Simulation summary

Zn6S5Se [#156], neutral selenium self-interstitial, 36-atom cell, from the pure elements
functional: PBE+D3(BJ)
E_form: 2.68 eV

ordered Ge0.4Si0.6 [#8], neutral germanium vacancy defect (next to 4 Si), 30-atom cell, Si-rich
functional: DFT (PBEsol)
E_form: 3.59 eV